Calculated properties

Formula & Symmetry & Theory & Result \\
\hline
Zn$_2$Mg$_2$SeTe$_3$ & No. 160 & DFT-HSE06 & lattice parameter along the a axis 4.366 Å; c-axis length 42.95 Å; volumetric mass density 4.505 g/cm3; average nearest-neighbor distance 2.632 Å; minimum first-shell coordination distance d$_{min}$ of Se 2.478 Å; d$_{max}$ from Se to its first coordination shell 2.626 Å \\
InAl$_2$Ga$_2$As$_5$ & No. 44 & DFT-PBEsol & m$_h$* (harmonic average over directions) 0.131 m_e; polycrystalline shear modulus in the Voigt-Reuss-Hill approximation 37.67 GPa; VRH-averaged elastic modulus E 95.21 GPa; maximum zone-centre vibrational frequency of the computational cell 353.2 1/cm; ν$_{VRH}$ 0.264; empirically estimated Vickers hardness 5.688 GPa \\